* MnTiTe₄ in P-3m1, under +0.75% shear between [11-20] and [0001]: rVV10 (remark: without LO-TO splitting) highest-frequency Γ mode without LO–TO splitting 258 1/cm